| Compound | Space group | System | Theory | Remark | Result |
|---|---|---|---|---|---|
| gaseous TaF5(AsH3) | - | name: (arsine)pentafluorotantalum | binary-encounter-Bethe (BEB) theory on G0W0 levels//ωB97X-D3(BJ) | not checked against measurements | total electron-impact ionization cross section at 100 eV 14.0 Å²; total electron-impact ionization cross section at 200 eV 12.4 Å²; total electron-impact ionization cross section at 500 eV 7.94 Å²; total electron-impact ionization cross section at 1000 eV 4.99 Å² |
| amorphous 4:1:1 indium-gallium-zinc oxide | - | O atom (bonded to 2 In and 1 Ga; to 1 In and 2 Ga without the defect; 3.31 Å from the defect) at interstitial H (charge -1; as a hydroxyl; nearest metals Ga at 2.5 Å, Ga at 2.5 Å, In at 2.6 Å, In at 2.7 Å and In at 2.8 Å) | r2SCAN | not checked against measurements; a learned potential made the glass; the structure isn't a minimum in HSE06; metals trap two of the electrons, and in HSE06 such forms are almost never as stable as charge +1; without the cell's charged background, about 0.2 eV higher per unit of positive charge; with the core hole its sign may differ | O 1s binding energy shift without final-state effects, relative to the O average in the defect-free film 0.21 eV; initial-state O 1s core-level binding energy shift relative to the same atom in the defect-free structure 0.28 eV |
| amorphous phase of Ga$_2$O$_3$ | - | reaction Ga-O + H2 → Ga-H + H-O of one molecule with one Ga-O bond, single site chosen for a low-energy TS and product: bond length 1.78 Å, Ga under attack bound to 4 O, departing O bound to 2 Ga with a bond angle of 140° | r²SCAN on r²SCAN+rVV10 geometries | the same calculation in r2SCAN+rVV10 missed its lab check on reaction energies; a learned potential made the glass; other bonds change too; the search is unsure in glasses with a metal; reducing the cations instead may be far more favourable; the attacked bond doesn't fully break | net reaction energy E$_{rxn}$ (reference: molecule in vacuum and empty glass matrix, negative values favorable) -0.52 eV |
| Rh | No. 225 | random substitution of rhodium by tungsten, defect-to-lattice-site ratio 2.9:100, frozen ions, orientationally averaged | LDA + Kubo-Greenwood on PBEsol geometries | - | ρ$_0$ 6.8 uOhm cm; specific residual resistivity of the defects ρ$_0$/c 2.4 μΩ cm per % of sites |
| gas-phase insertion WH2Cp2 + SiHCl → WH(SiH2Cl)Cp2 | - | - | r²SCAN-D4//ωB97X-D3(BJ) | the same calculation in ωB97M-V missed its lab check on activation energies | enthalpy of activation at 298 K (singlet pathway, from separated reactants) -54.3 kJ/mol |
| Si diffusion along the coincidence interface of Mo(001) with TiN(001) | - | 8:9 coincidence cell, rotation angle 45°, TiN strained by -0.7% and -0.7% | RPBE | the same calculation in r2SCAN missed its lab check; an idealized interface | ΔE for moving the solute from its most stable bulk Mo site to the segregation site (negative = downhill) -1.73 eV |
| first transition state in the aqueous cleavage of the Si-O bond of Si(NH2)2(OH)-OSiH3 (a cluster model of silicon oxynitride) by two HF | - | 3 further explicit waters, etchant at 1 mol/L, its parts already together, associative path; at this point: Si-F forms and H transfer | B3LYP-D4/C-PCM | - | length of the Si–O bond to the leaving group 1.621 Å; magnitude of the imaginary frequency ν‡ 151 cm⁻¹; silicon–fluorine separation along the forming bond 2.432 Å; angle between the forming bond and the leaving-group bond 81 ° |
| reaction H$_2$O* → OH* + H* on Ru(10-15) precovered with 1.2 DMBD per nm² | - | 1.69 nm² cell, dmbd: 2,3-dimethylbutadiene | r²SCAN+rVV10//rev-vdW-DF2 | not checked against measurements | Δ$_r$E for separately adsorbed species -1.03 eV |
| zincite (OZn) | - | silver on the zinc site complexed with lithium in an interstitial position (Ag$_{\mathrm{Zn}}$–Li$_{\mathrm{i}}$), charge +1, spin 1/2, about Cs symmetry, nucleus: O with 3 Zn at 1.96 to 2.03 Å and 1 Ag at 2.04 Å, 2.04 Å from the atom with the most spin | HSE06 | - | ¹⁷O hyperfine coupling (A$_{xx}$ + A$_{yy}$ + A$_{zz}$)/3 -20.8 MHz; electron–nuclear dipolar coupling constant T for ¹⁷O (A∥ = A$_{iso}$ + 2T) -27.8 MHz; oxygen-17 quadrupole coupling constant (QCC) -2.28 MHz; η 0.27; integrated spin magnetization in the atom's Voronoi volume 0.163 electrons; atomic s spin population ρ$_s$ (PAW sphere) 0.004 electrons |
| polar Pca2₁ Hf$_{0.5}$Zr$_{0.5}$O$_2$ with cation-site La and anion-site F fractions of 3.12% and 1.56% respectively | - | unstressed, one Zr$_{16}$Hf$_{15}$LaO$_{63}$F SQS, uniform polarization inversion, polar → tetragonal → reversed polar | r2SCAN | not checked against measurements | energy barrier to polarisation reversal, ΔE$_b$ 57.7 meV per formula unit; energy of the switched state referenced to the as-built state, dopants staying on the same sites 2.8 meV per formula unit; spontaneous polarization P$_s$ (half the switched charge along c) 49.5 μC cm⁻² |
| ordered Hf$_{0.5}$Zr$_{0.5}$O$_2$ | No. 7 | carbon on the oxygen site complexed with tungsten on the hafnium site (C$_{\mathrm{O}}$–W$_{\mathrm{Hf}}$), polar orthorhombic phase, Hf and Zr in alternate (001) planes, charge -1, spin 1/2, on the O site with 1 Hf and 2 Zr at a mean 2.11 Å, about C1 symmetry, nucleus: O with 1 W at 2.02 Å, 1 Zr at 2.15 Å and 1 Hf at 2.16 Å, 2.02 Å from the atom with the most spin | r²SCAN on HSE06 geometries | - | oxygen-17 quadrupole coupling constant (QCC) 2.38 MHz; integrated spin magnetization in the atom's Voronoi volume 0.049 electrons |
| rutile (O$_2$Ti) | - | vanadium on the titanium site, charge -1, spin 1, about D2h symmetry, nucleus: Ti with 6 O at 1.93 to 2.00 Å, 3.57 Å from the atom with the most spin, mean of 4 alike | r²SCAN on HSE06 geometries | - | integrated spin magnetization in the atom's Voronoi volume 0.008 electrons |
| Mo | No. 229 | random substitution of molybdenum by palladium, 12.0 for every 100 atomic sites of the perfect crystal | r²SCAN on PBEsol geometries | - | estimated relative weight of Mo states in the Fermi-level PDOS 87 %; estimated relative weight of Pd states in the Fermi-level PDOS 13 % |
| SiHCl$_3$* ⟶ SiHCl$_2$* + Cl* on a 15.8 nm⁻² Si-precovered, Si-terminated PtSi(011) surface (b < a < c) | - | supercell area of 1.58 nm² | RPBE//rev-vdW-DF2 | not checked against measurements; the surface itself rearranges; the layer rearranges into a lower form than its reference; the layer rearranges into a higher form than its reference, and a lower one may exist; the search may have missed a lower arrangement of the layer | Δ$_r$E for separately adsorbed species -1.09 eV |
| shorted MIM capacitor with a wurtzite Zn$_{0.67}$Mg$_{0.33}$O(0001) dielectric and Rh(111) electrodes | - | N = 8 cation planes, ordered zigzag-chain alloy, fcc Rh electrodes strained to the film, atomically sharp single-domain model, at the interface P is directed toward | r²SCAN+rVV10 | not checked against measurements | interplanar distance from the film's interfacial cation layer to the nearest electrode plane 2.43 Å; first-layer buckling of the electrode 0.10 Å; net charge of the nearer electrode half by Bader partitioning, normalised to interface area -2.43 e/nm²; mean Bader charge on the outermost oxygen atoms of the film -1.39 e; largest outward offset of the film's O from its terminal cation layer -0.66 Å |
| antiparallel bilayer GeI$_2$ with AbC AcB stacking | - | bottom-up stacking notation, uppercase anions | LDA | not checked against measurements | VBM relative to the vacuum level above -5.763 eV; E$_C$ − E$_{vac}$,top -3.876 eV |
| fivefold-coordinated site on CrF$_3$(01-12) | - | reaction Cr* + 3 F* + 2 SiCl4(g) → Cr vacancy + CrFCl2(g) + 2 SiFCl3(g) at a top Cr atom (originally bonded to 5 F), 1.27 nm² supercell | rev-vdW-DF2//r²SCAN+rVV10 | r2SCAN+rVV10 missed its lab check on which materials etch; includes a rearrangement of the surface; its electronic state is in doubt | net reaction energy per atom removed 3.61 eV |
| adsorbate cyclo[CH$_2$CH$_2$CH$_2$CH$_2$CH$_2$] on a RuAl(110) slab with Al and Ru both in the terminating layer | - | - | rev-vdW-DF2 | - | longest intra-adsorbate C-C bond length 1.56 Å |
| α-quartz SiO2(10-10) with 7.6 vicinal silanols per nm² | - | surface O atom (bonded to Si, and to W of the adsorbate; 0.1 Å above the adsorbate-free surface's top heavy atom) beside the adsorbed product of the step O-H* + WF6 → O-WF5* + HF, coverage 0.76 per nm² | r²SCAN ΔSCF on r²SCAN+rVV10 geometries | its lab check passed, but had no case like this; the product may have lower forms | O 1s binding energy (referenced to the vacuum level of the adsorbate-free surface, calibrated to one measured line) 538.57 eV; E$_B$(O 1s) − E$_B$(substrate O 1s) 0.46 eV; initial-state contribution to the substrate-referenced oxygen 1s binding-energy shift 1.13 eV; final-state (screening) contribution to the O 1s binding energy shift from the substrate line -0.67 eV |
| amorphous 3:1:1 indium-gallium-zinc oxide | - | H on metal at an O vacancy holding one H (charge -1; with two electrons trapped on metals) | r2SCAN | such values missed their lab check, which had only other elements; a learned potential made the glass; most sites may ionize in a larger cell; some sites aren't minima in HSE06; some sites include a lasting rearrangement of the glass; most sites are probably less stable than at charge +1 | mean abs(C_Q) for ²H over 30 sites 0.060 MHz; minimum magnitude of the ²H quadrupolar coupling constant C_Q over 30 sites 0.021 MHz; max abs(C_Q) for ²H over 30 sites 0.100 MHz; 1σ spread in the magnitude of C_Q(²H) across 30 sites 0.019 MHz; average absolute quadrupolar coupling constant C_Q of H-2, 5 sites bonded to 2 In 0.046 MHz; ⟨abs(C_Q)⟩ of ²H over 3 sites bonded to 1 In and 1 Ga 0.070 MHz |
| cadmium-doped P6₃mc ZnO with 1.39% substitution on the zinc sublattice (5.9×10²⁰ dopant atoms/cm³) | - | non-SOC calculation, ordered array of neutral impurities, host at its undoped r2SCAN lattice constants | TASK on r²SCAN geometries | not checked against measurements | relative conduction band velocity at E$_F$ assuming one electron per dopant (doped over undoped, with the dopant-array band-folding correction) 1; unfolded conduction band (CB) weight at the Fermi level for an electron density equal to the dopant density 99 %; Cd character of the conduction band at the Fermi level corresponding to one electron per dopant 2.0 %; wavefunction weight of the undoped conduction band on the replaced atom, at the nominal Fermi level for one electron per impurity atom 0.7 % |
| the reaction SiFCH3* → SiCH3* + F* on Si/Ti-terminated Ti5Si3(0001) | - | - | harmonic transition-state theory on r²SCAN+rVV10//rev-vdW-DF2 | the same calculation in rev-vdW-DF2 missed its lab check on barriers; run without spin, with rev-vdW-DF2's change with spin added; the program warned about an electronic state; the barrier may be too low, as DFT didn't follow the whole path | log10 of the forward rate coefficient in s⁻¹ at 200 °C 11.0; log10 of the forward rate coefficient in s⁻¹ at 300 °C 11.3; log10 of the forward rate coefficient in s⁻¹ at 400 °C 11.6; log₁₀(k_−1/s⁻¹), reverse step, per site with θ = 1 for each reacting adsorbate, T = 300 °C 2.8 |
| Ga on Al's site near the interface of amorphous Al2O3 on amorphous InGa3Zn2O8 | - | 2.0 Å into the amorphous Al2O3 from interface 2, at a site bonded to 4 O | HSE06 | one site in one model; the glass itself may hold the carrier; this method missed its lab check | (+1/0) charge transition level above the VBM of amorphous InGa$_3$Zn$_2$O$_8$ 0.95 eV; E$_C$ − E$_t$ (+1/0, a-InGa$_3$Zn$_2$O$_8$) 1.91 eV; (+1/0) charge transition level above the VBM of amorphous Al$_2$O$_3$ 0.61 eV; E$_C$ − E$_t$ (+1/0, a-Al$_2$O$_3$) 4.83 eV |
| aqueous conversion of [Zr(C4H2O4)(OH)2(H2O)2] (octahedral, singlet, ligand bound by 2 carboxyl O) to [Zr(C4H3O4)(OH)3(H2O)3] (capped octahedral, singlet, ligand bound by 1 carboxyl O, protonated at carboxyl O) | - | balanced by liquid water; ligand, in any protonation state: maleate | ωB97M-V/SMD//B3LYP-D4 with 12 explicit outer waters and a learned potential's vibrations | not checked against measurements; unsure by about 10 kJ/mol | standard free energy change ΔG° at 25 °C 28.0 kJ/mol |
| near-interface C dangling bond (three C–Si back bonds) in polar-face 4H-SiC/SiO$_2$ after S addition | - | distance from interface 2 0.9 Å, within 4H-SiC, (000-1) C-face in contact with SiO$_2$ | HSE06 | one site in one model; shallow levels aren't counted; a lower structure may be missing; its depth differs with its charge | trap charge state in equilibrium with E$_F$ at E$_v$ of 4H-SiC 1 e; defect charge state with the Fermi level at the conduction band edge of 4H-SiC -1 e |
| amorphous HfO$_2$ sandwiched between TiN(001) electrodes | - | interstitial F (1.7 Å into the amorphous HfO2 from the electrode's outer plane; nearest its centre are F at 0.0 Å, Ti at 2.0 Å and Hf at 2.1 Å) in a stack | PBEsol on r²SCAN geometries | atoms' shifts narrowly missed their lab check; one small model of the interface; the stack has a lower, rebuilt form; includes a wider rearrangement of the stack; atoms move off their sites | initial-state O 1s BE with the defect minus that without it, for one atom 3.2 Å from the defect center 0.23 eV; change in O 1s binding energy on introducing the defect (initial-state model, single atom, lower in value of 2 kinds of site 3.6 Å from the defect centre) -0.10 eV; defect-induced ΔE$_B$(O 1s) (initial state, averaged over 2 atoms 3.6 Å from the defect center, higher of 2 distinct values there) 0.14 eV |
| single indium atom on the (100) face of tantalum | - | - | transition-state theory on r²SCAN+rVV10 | this method missed its lab check on barriers | surface-diffusion hop rate per path, lowest-barrier direction, 25 °C 0.00028 s⁻¹; surface-diffusion hop rate per path, lowest-barrier direction, 100 °C 0.48 s⁻¹; surface-diffusion hop rate per path, lowest-barrier direction, 250 °C 2300 s⁻¹; surface-diffusion hop rate per path, lowest-barrier direction, 400 °C 250000 s⁻¹ |
| diamond-cubic Ge | - | substitutional niobium (Nb$_{\mathrm{Ge}}$), 1 × 10²⁰ cm⁻³ neutral defects, each with 1 unpaired electron and Nb off the site, effectively an interstitial with an adjacent vacancy | r²SCAN + T-matrix and Boltzmann transport | this method missed its lab check; leaves out scattering by the defect's spin or reorientation; rough, as its electronic state depends on the k-points | LTC at 300 K with a 20 nm boundary MFP 5.08 W/(m K); LTC at 300 K with a 100 nm boundary MFP 8.17 W/(m K); LTC at 300 K with a 1000 nm boundary MFP 13.2 W/(m K) |
| solid Al(C13H30N3S)(Me)2 (C13H30N3S has SMILES CC(C)(C)N=S(C)(=NC(C)(C)C)[N-]C(C)(C)C) | - | molecular crystal in P21/c with Z = 8 in the primitive cell, ordered approximant of a disordered structure | rev-vdW-DF2 | this method missed its lab check on differences between like compounds; this functional's sublimation energies depend on the pseudopotentials | ΔE$_{sub}$ (static, no vibrations) 112.0 kJ/mol; ΔH$_{sub}$(298 K) estimated as ΔE$_{static}$ − 2RT 107.1 kJ/mol; crystal dissociation energy into unrelaxed monomers 117.0 kJ/mol; energy change upon gas-phase geometry optimization of a molecule extracted from the crystal -5.0 kJ/mol |
| CH3 on Se's site in free-standing monolayer 2H-MoSe2 | - | - | rev-vdW-DF2 | the same atoms are lower as another defect; a lower bound, as the guest's own compounds aren't counted; not checked against measurements | charge-neutral formation energy, Mo-rich limit, C from graphite, H from the H$_2$ molecule 1.96 eV; charge-neutral formation energy, Se-rich limit, C from graphite, H from the H$_2$ molecule 2.89 eV |
| H at an interstitial site in amorphous Sn-Zn oxide (Sn:Zn = 1:2 at. ratio) | - | model 4 (154 atoms/cell), Fermi level at E$_C$, reservoir ½H$_2$ | DD-PBE0 | a learned potential made the glass; the activation energy is too high, to judge by measurements on In-Ga-Zn oxides | E$_f$ + E$_m$ (lowest formation energy, long-range migration barrier), q = +1 0.32 eV |
| amorphous Ga-Zn oxide (Ga:Zn = 1:2) | - | Zn atom (bonded to 4 O; 3.20 Å from the defect) at interstitial H (charge -1; as a hydroxyl; nearest metals Ga at 2.4 Å, Ga at 2.6 Å, Zn at 2.6 Å, Zn at 2.8 Å and Zn at 3.0 Å) | LAK on r²SCAN geometries | such values missed their lab check; a learned potential made the glass; metals trap two of the electrons, and in HSE06 such forms are almost never as stable as charge +1; the sign means little, as η is near 1 | ⁶⁷Zn quadrupolar coupling constant C_Q 16.7 MHz |